| formula | symmetry | system | theory | result | experiment |
|---|---|---|---|---|---|
| MgSiO3 | C2/m | at 6 GPa | DFT (r2SCAN) | theoretical energy band gap 5.48 eV | MgSiO3 (enstatite, Pbca) at ambient pressure: band gap 8.8 eV (300 K, normal-incidence specular reflectance) |
| La2Au4AgGa | R-3m | - | PW91 | cell volume per atom 22.2 A^3/atom | - |
| SnGeSi2O8 | P3 | +2.4% biaxial strain in the (0001) plane | DFT (PBE) | theoretical direct band gap 3.254 eV | - |
| In3Al2GaSb3As3 | Cm | - | DFT (PBE) | cell volume per atom 30.1 A^3/atom | - |